Calculated properties

## aqueous oxidation of the Si-Si bond of SiHF-Si on an edge of a ten-atom cage cut from silicon and capped with H, as on a (100) face (a cluster model of silicon) by peracetic acid, 3 further explicit waters, etchant at 1 mol/L, multistep oxidation
r²SCAN-D4/SMD//B3LYP-D4 results
remark: this method missed its lab check; a structure keeps a stray imaginary mode
ΔG‡ at 25 °C (maximum rise in G from the reactants or any prior minimum): 28.4 kJ mol⁻¹
log10 of the Eyring rate constant per bond (s⁻¹) at 25 °C and 1 M etchant: 7.8

## aqueous-phase scission of the silicon–oxygen bond in Si(OSiH₃)₂F-OSiH₃ (a molecular model for SiO₂) by HF, 3 further explicit waters, etchant at 1 mol/L, associative path
LC-ωPBE-D3(BJ)/SMD//B3LYP-D4 results
remark: this method missed its lab check
ΔG‡ at 25 °C (maximum rise in G from the reactants or any prior minimum): 48.9 kJ mol⁻¹
log10 of the Eyring rate constant per bond (s⁻¹) at 25 °C and 1 M etchant: 4.2